amorphous InGaZnO4 quenched at 270 K/ps, Zn atom (bonded to 4 O and 1 H; to 4 O without the defect; 1.71 Å from the defect) at interstitial H (charge -1; as H on metal; nearest metals Zn at 1.7 Å, Zn at 1.7 Å, Zn at 2.4 Å, Zn at 2.5 Å and Zn at 3.0 Å) by LAK on r2SCAN geometries (remark: such values missed their lab check; a learned potential made the glass; usually not the lowest form at this charge; the sign means little, as η is near 1) → nuclear quadrupole coupling constant C_Q of ⁶⁷Zn -21.2 MHz